DFT results

| Crystal | Space group | System | Method | Result |
|---|---|---|---|---|
| L21 Co2MnGe | - | -3% biaxial strain in the (001) plane | PET-OMat-S (machine-learned potential) | lowest optical phonon at the zone centre (negative if imaginary) 209.9 cm⁻¹ |
| Ca2ZnTe2S | Immm | - | DFT (r2SCAN) | lowest optical phonon at the zone centre (negative if imaginary) -123.2 cm⁻¹; mean electronic relative permittivity 6.890; long-wavelength refractive index (mean over directions) 2.625 |
| SnSTe | I212121 | -1% uniaxial strain along [100] | DFT (r2SCAN) | lowest optical phonon at the zone centre (negative if imaginary) 14.75 cm⁻¹ |
| CuNi3 | P4/mmm | - | DFT (LDA) | lowest optical phonon at the zone centre (negative if imaginary) 154.9 cm⁻¹ |